Compound  System  Functional  Remark  Band position (harmonic approximation) [cm^-1]
OH-terminated α-cristobalite SiO<sub>2</sub>(101) with 4.9 single Si-OH groups per nm²  band of the torsion of OH bonded to Zr (one mode per cell) at the reacting site after the step Zr-O-H* + HfCl4 → Zr-O-HfCl3* + HCl (earlier: ZrCl4 binds at O-H and loses Cl as HCl, then H2O replaces the grafted group's Cl with OH, releasing HCl (three times)), 1.6 nm² surface cell  rev-vdW-DF2  such values missed their lab check in r2SCAN+rVV10; the product may have lower forms; less sure, as it couples to atoms that were held  362